Task: estimate the LDA result for Zr3TiCo4Ge4 [Pm].
Answer: density of states N(E) averaged over approximately EF ± 0.4 eV 0.743 states/eV per atom

Task: estimate the r2SCAN+rVV10 result for WV3S2Se6 [P3m1] (on the lattice of WMo3S2Se6).
Answer: density of states N(E) averaged over approximately EF ± 0.4 eV 0.236 states/eV per atom, near-EF spin polarization -25.88 % and highest spin moment of any atom 1.093 μ_B

Task: estimate the r2SCAN+SOC result for In5Ga3P8 [C2/m].
Answer: density of states N(E) averaged over approximately EF ± 0.4 eV 0.429 states/eV per atom

Task: estimate the r2SCAN result for Cu3AuAg2Zn8 [Pm] (2.5 GPa) (remark: doubtful: the cell's symmetry or starting geometry may have kept it from a lower structure).
Answer: density of states N(E) averaged over approximately EF ± 0.4 eV 0.215 states/eV per atom